When Mg₂In₅Ga₂ in P1̄ is calculated with r²SCAN, the L* is 93, the a* is 0.00, the colour coordinate b* is 0.00 and the CIELAB chroma C* is 0.00.
We ran r²SCAN on Gd₂AgHg in Fm3̄m and found that its L* is 75, its a* is -7, its colour coordinate b* is 7 and its CIELAB chroma C* is 10.
When Pd₈Ge₂Sb in C2/m is calculated with r²SCAN, the L* is 79, the a* is -1, the colour coordinate b* is 6 and the CIELAB chroma C* is 6.
When Mg₅Al in P1 is calculated with r²SCAN, the L* is 96, the a* is 0.00, the colour coordinate b* is 0.00 and the CIELAB chroma C* is 0.00.
We ran r²SCAN on Ti₄Mn in I4/m and found that its L* is 79, its a* is 0.00, its colour coordinate b* is -3 and its CIELAB chroma C* is 3.
We ran r²SCAN on In₂GaF₆ in C2/m and found that its L* is 67, its a* is -7, its colour coordinate b* is 16 and its CIELAB chroma C* is 17.
We ran r²SCAN on La₆InAl in P4/mmm and found that its L* is 86, its a* is -1, its colour coordinate b* is 2 and its CIELAB chroma C* is 3.
When Mg2ZnAl in Cm is calculated with r²SCAN, the L* is 95, the a* is 0.00, the colour coordinate b* is 0.00 and the CIELAB chroma C* is 0.00.